Calculated properties

r2SCAN molecular dynamics predicts that the recoil ejection of S from the surface of S-modified Cu(111) (18.2 S nm⁻² added to the bare surface) (T = 0 K, cell area A = 0.66 nm², E_recoil = 5.235 eV, outward and ⊥ surface, outermost S bound to 3 substrate Cu atoms, single trajectory) has a height of the S atom above its initial position at 9.6 fs of 0.52 angstrom, a height of the S atom above its initial position at 21.47 fs of 1.05 angstrom, a height of the S atom above its initial position at 37.21 fs of 1.57 angstrom, a height of the S atom above its initial position at 54.62 fs of 2.01 angstrom, a height of the S atom above its initial position at 84.21 fs of 2.54 angstrom and a height of the S atom above its initial position at 122.43 fs of 3.02 angstrom.